Calculated properties

Within Vashishta (force field), low cristobalite (silica) is found to have an energy per atom referenced to the C2221 structure of -14.88 meV/atom.